DFT (r2SCAN) gives WHfBaO6 (No. 33) a magnetic moment of 0.0 μB/atom.
AFQMC on cohesion (with the RPA's size correction) gives rock-salt ScN (Fm-3m) a cohesive energy by AFQMC of 6.41 eV per atom and a share of the cohesive energy that comes from correlation of 38 %. In the lab, it shows a cohesive energy of 6.7 eV per atom (rock-salt).